DFT results

InOF (P21/c)
functional: DFT-r2SCAN
mean distance between the indium site and the 7 closest atoms: 2.229 Å